First-principles data

When As substituting for Se in rock-salt SnSe in Fm-3m (1 in 16) is calculated with SevenNet-l3i5 (machine-learned potential), the substitution energy is 0.87 eV.

When Al substituting for Pb (3-fold site) in Pb3O4 in P42/mbc (1 in 12) is calculated with DFT-PBEsol, the substitution energy is -3.05 eV.